Simulation summary

Q: What does WC give for tetragonal MnFePd6 (P4/mmm, #123) (same cell size and shape as MnFeNi6)?
A: The net magnetic moment μ is 0.97 μB/atom.